Calculated properties

According to PBEsol ΔSCF on r²SCAN+rVV10 geometries, a C atom (bonded to 3 H and N; C-N 1.45 Å; one of 4 alike) of intact adsorbed ZrCp(NMe2)3 on Si(100)-(2×1), with one F on each dimer atom (coverage 0.85 per nm²) (remark: not checked against measurements; at best metastable, as a reacted form is lower) has a XPS chemical shift of C 1s relative to carbon bonded to 3 H and N in gaseous cyclopentadienyl tris(dimethylamino)zirconium of 0.62 eV. According to r²SCAN ΔSCF on r²SCAN+rVV10 geometries, a C atom (in C10H31N5Ta; bonded to 3 H and N; one of 10 alike) of reacted Ta(NMe2)5 (turned into C10H31N5Ta (with H from the slab, on O)) on a-SiO₂ functionalized with OH at 4.1 groups/nm² (at a coverage of 0.69/nm²) (remark: not checked against measurements; one small patch, and a learned potential made the glass; the surface is metastable, as it has a lower form; other products may be lower) has a ΔBE(C 1s) referenced to C with 3 H neighbors and one N neighbor in gaseous Ta(NMe2)5 of -0.02 eV. According to HSE06 ΔSCF on r²SCAN+rVV10 geometries, a C atom (bonded to 3 H and Si) of intact adsorbed SiMeCl3 on a-HfO₂ functionalized with OH at 6.7 groups/nm² (at a coverage of 0.84/nm²) (remark: not checked against measurements; one small patch, and a learned potential made the glass; at best metastable, as a reacted form is lower; a bond of the surface opens) has a core-level C 1s binding-energy shift (relative to C bonded to 3 H and Si in gaseous SiMeCl3) of -1.82 eV. At the PBEsol ΔSCF on r²SCAN+rVV10 geometries level, a C atom (bonded to 3 H and Si; one of 6 alike) of intact adsorbed SiMe3(NHSiMe3) on bare Ru(0001) (coverage 0.99 per nm²) (remark: not checked against measurements; at best metastable, as a reacted form is lower; the hole is probably overscreened in this small cell; a charge-transfer final state, so the main line may lie higher) shows a core-level C 1s binding-energy shift (relative to C bonded to 3 H and Si in gaseous SiMe3(NHSiMe3), after adding the adsorbate-free surface's work function) of 0.06 eV. At the PBEsol ΔSCF on r²SCAN+rVV10 geometries level, a C atom (in a molecule with no bond to the surface; bonded to N and 3 C; one of 2 alike) of intact adsorbed SiH2(NHtBu)2 on hydroxylated alpha-phase Al₂O₃ (0001) with 15.3 × 10¹⁴ bridging OH groups per cm² (at a coverage of 0.73/nm²) (remark: not checked against measurements) shows a core-level C 1s binding-energy shift (relative to C bonded to N and 3 C in gaseous SiH2(NHtBu)2) of -0.80 eV. At the r²SCAN ΔSCF on r²SCAN+rVV10 geometries level, a C atom (in CF; bonded to F, and to 2 Si and 2 Ti of the surface) of reacted CF2 (split into CF (on Si and Ti) and F (on Ti)) on clean C54-TiSi₂(001) (at a coverage of 0.64/nm²) (remark: not checked against measurements; the thin slab distorts; the surface is metastable, as it has a lower form; other products may be lower) shows a shift in C 1s core ionisation energy (binding energy plus adsorbate-free surface work function) relative to carbon attached to 2 F in CF₂ gas of -9.72 eV, an initial-state C 1s binding energy shift (vs. C bound to 2 F in gaseous CF₂, work function of the adsorbate-free surface added) of -3.92 eV and a final-state (FS) term of the C 1s CLS (ref. C bound to 2 F in CF₂ gas, adsorbate-free surface WF added) of -5.80 eV. At the PBEsol ΔSCF on r²SCAN+rVV10 geometries level, a C atom (bonded to 3 H and Al; C-Al 2.01 Å; one of 2 alike) of intact adsorbed AlMe3 on (10-10) face of beta-Si₃N₄ bearing 4.5 NH₂ and 4.5 NH species per square nanometre (at a coverage of 0.76/nm²) (remark: not checked against measurements) shows a C 1s XPS chemical shift vs. gas-phase Al(CH3)3 (its C bonded to 3 H and Al) of -2.04 eV. At the r²SCAN ΔSCF on r²SCAN+rVV10 geometries level, a C atom (bonded to 3 H and C; one of 4 alike) of intact adsorbed SiH2(NEt2)2 on bare Ir(111) (coverage 0.63 per nm²) (remark: not checked against measurements; at best metastable, as a reacted form is lower) shows a core-level C 1s binding-energy shift (relative to C bonded to 3 H and C in gaseous SiH2(NEt2)2, after adding the adsorbate-free surface's work function) of -0.51 eV, an initial-state part of the C 1s shift (relative to C bonded to 3 H and C in gaseous SiH2(NEt2)2, after adding the adsorbate-free surface's work function) of 1.36 eV and a final-state (screening) part of the C 1s shift (relative to C bonded to 3 H and C in gaseous SiH2(NEt2)2, after adding the adsorbate-free surface's work function) of -1.87 eV. According to HSE06 ΔSCF on r²SCAN+rVV10 geometries, a C atom (in CH3In; bonded to 3 H and In) of reacted InMe3 (split into CH3In (on Ge and Si), CH3 (on Ge) and CH3 (on Si)) on Si₀.₅Ge₀.₅(100)-p(2×2) (clean, asymmetric-dimer model) (at a coverage of 0.82/nm²) (remark: not checked against measurements; one random arrangement of the alloy; other products may be lower) has a C 1s BE shift relative to C coordinated to 3 H and one In in trimethylindium (TMI) vapor of -0.89 eV. At the RPBE ΔSCF on r²SCAN+rVV10 geometries level, a C atom (in C4H12NSi; bonded to 3 H and Si, and to Ta of the surface) of reacted SiMe2(NMe2)2 (split into C4H12NSi (on Ta), C2H5N (on Ta) and H (on Ta)) on bare (110)-oriented tantalum surface (at a coverage of 0.81/nm²) (remark: not checked against measurements; other products may be lower) shows a C 1s CLS (reference: C bonded to 3 H and Si in gaseous BDMADMS, adsorbate-free surface WF added) of -0.84 eV. At the PBEsol ΔSCF on r²SCAN+rVV10 geometries level, a C atom (in C5H5; bonded to H and 2 C; C-C 1.39 to 1.43 Å; one of 2 alike) of reacted NiCp2 (split into C5H5Ni (on N) and C5H5 (on Ti)) on TiN(100) (clean surface) (at a coverage of 0.86/nm²) (remark: not checked against measurements; other products may be lower) shows a shift in C 1s core ionisation energy (binding energy plus adsorbate-free surface work function) relative to carbon attached to 4 H in CH₄ gas of -4.05 eV. According to HSE06 ΔSCF on r²SCAN+rVV10 geometries, a C atom (bonded to H and 2 C) of intact adsorbed hexafluoroacetylacetone (enol) on bare, unpassivated (101) surface of the anatase polymorph of TiO₂ (at a coverage of 0.86/nm²) (remark: not checked against measurements; at best metastable, as a reacted form is lower) has a chemical shift ΔEb of the C 1s binding energy relative to the C site bonded to H and 2 C in gas-phase hfacH of -1.97 eV. At the r²SCAN ΔSCF on r²SCAN+rVV10 geometries level, a C atom (in C3H3N2; bonded to H, C and N; one of 2 alike) of reacted imidazole (split into C3H3N2 (on Mo) and H (on Mo)) on Mo(110), with half a layer of O in threefold hollows (2×1) (coverage 0.89 per nm²) (remark: not checked against measurements; other products may be lower) shows a core-level C 1s binding-energy shift (relative to C bonded to H, C and N in gaseous imidazole, a mean over 2 such atoms, after adding the adsorbate-free surface's work function) of -0.81 eV, an initial-state part of the C 1s shift (relative to C bonded to H, C and N in gaseous imidazole, a mean over 2 such atoms, after adding the adsorbate-free surface's work function) of 1.66 eV and a final-state (screening) part of the C 1s shift (relative to C bonded to H, C and N in gaseous imidazole, a mean over 2 such atoms, after adding the adsorbate-free surface's work function) of -2.47 eV. At the PBEsol ΔSCF on r²SCAN+rVV10 geometries level, a C atom (bonded to H, N and 2 C; C-N 1.48 Å, C-C 1.53 to 1.54 Å) of intact adsorbed SiH3(NiPr2) on hydroxylated (-111) surface of monoclinic ZrO₂ with 4.5 bridging OH groups per nm² (at a coverage of 0.75/nm²) (remark: not checked against measurements; a bond of the surface opens) shows a core-level C 1s binding-energy shift (relative to C bonded to H, N and 2 C in gaseous SiH3(NiPr2)) of -1.41 eV. At the r²SCAN ΔSCF level, a defect pair of a Ti dopant on a Si site and a P dopant on a C site (Ti_Si–P_C) in 4H-SiC (4H polytype, charge +1, on the C site with 4 Si at 1.89 Å and the Si site with 4 C at 1.88 to 1.89 Å, atom: C with 3 Si at 1.85 to 1.88 Å and 1 Ti at 1.98 Å, 2.0 Å from the defect) (remark: such values missed their lab check) shows a C 1s core-level shift relative to the same site in the perfect crystal of -0.17 eV, a C 1s core-level binding energy shift relative to the average over C sites in the perfect crystal of -0.19 eV, an initial-state component of the carbon 1s XPS chemical shift, referenced to the same crystallographic site in the defect-free host of 0.05 eV and a screening contribution to the C 1s binding-energy shift with respect to the corresponding site in the pristine crystal of -0.22 eV. At the RPBE ΔSCF on r²SCAN+rVV10 geometries level, a C atom (bonded to 3 H and C) of intact adsorbed EtNH2 on RuAl(110) (clean surface) (at a coverage of 1.00/nm²) (remark: not checked against measurements) shows a core-level C 1s binding-energy shift (relative to C bonded to 3 H and C in gaseous EtNH2, after adding the adsorbate-free surface's work function) of -1.08 eV. At the PBEsol ΔSCF on r²SCAN+rVV10 geometries level, a C atom (in C9H15Pt; bonded to H, 2 C and Pt; one of 3 alike) of the adsorbed product of the step Pt(MeCp)Me3 → C9H15Pt* + H* (Pt(MeCp)Me3 dissociates at a C-H bond of the ring's methyl) on Pt(111)-(2×2) with 0.25 ML of O in fcc sites (at a coverage of 0.94/nm²) (remark: not checked against measurements; the program warned about the relaxation's electronic state; the product may have lower forms) shows a core-level C 1s binding-energy shift (relative to C bonded to H, 2 C and Pt in gaseous Pt(MeCp)Me3, C-C 1.43 Å, C-Pt 2.33 Å, after adding the adsorbate-free surface's work function) of 0.08 eV. At the PBEsol ΔSCF on r²SCAN+rVV10 geometries level, a C atom (in C5MoO5; bonded to O and Mo, and to 3 Ni of the surface; one of 3 alike) of reacted Mo(CO)6 (split into C5MoO5 (on Ni) and CO (on Ni)) on bare (111)-oriented nickel surface (at a coverage of 1.20/nm²) (remark: not checked against measurements; other products may be lower) shows a C 1s core-level shift (work function of the adsorbate-free surface added) with respect to C bound to O and Mo in gaseous molybdenum hexacarbonyl of -2.69 eV. At the r²SCAN ΔSCF on HSE06 geometries level, a C atom (bonded to 1 C at 1.47 Å and 3 Si at 1.70 to 1.97 Å; bonded to the added C; 5.5 Å into the 4H-SiC from the interface at the Si face (0001) of 4H-SiC) at interstitial C (charge -2; 6.6 Å into the 4H-SiC from the interface at the Si face (0001) of 4H-SiC) in a stack of 4H-SiC with SiO₂ films on its polar faces (remark: atoms' shifts narrowly missed their lab check; one small model of the interface) shows a C 1s chemical shift relative to the same atom in the absence of the defect of -2.58 eV. According to r²SCAN ΔSCF on r²SCAN+rVV10 geometries, a C atom (in C2H3O2; bonded to 3 H and C) of reacted acetic acid (split into C2H3O2 (on Zn) and H (on F)) on fluorinated wurtzite ZnO(0001), with 5.6 bridging F per nm² (at a coverage of 0.92/nm²) (remark: not checked against measurements; the slab has an unscreened polarization field; other products may be lower) has a C 1s core-level shift with respect to C bound to 3 H and another C in gaseous AcOH of -0.98 eV, a C 1s BE shift due to initial-state effects (ref. C bound to 3 H and C in AcOH vapour) of 0.23 eV and a C 1s BE shift due to final-state effects (ref. C bound to 3 H and C in AcOH vapour) of -1.21 eV. At the PBEsol ΔSCF on r²SCAN+rVV10 geometries level, a C atom (bonded to 3 C and Ru) of intact adsorbed Ru(EtCp)2 on bare (100)-oriented copper surface (at a coverage of 0.99/nm²) (remark: not checked against measurements; partly dissociated, with a bond stretched by over 18%) shows a core-level C 1s binding-energy shift (relative to C bonded to 3 C and Ru in gaseous Ru(EtCp)2, after adding the adsorbate-free surface's work function) of -0.47 eV. According to PBEsol ΔSCF on r²SCAN geometries, a defect pair of Ga on the As site and a C dopant on an As site (Ga_As–C_As) in GaAs (charge +1, atom: C with 4 Ga at 2.00 to 2.05 Å, part of the defect) (remark: such values missed their lab check; the ground state's spin is unsure; one k-point can split like atoms by about 0.3 eV; less sure, as charge may have moved towards the hole) has a ΔEB(C 1s) relative to C_As (q = -1) of 0.31 eV.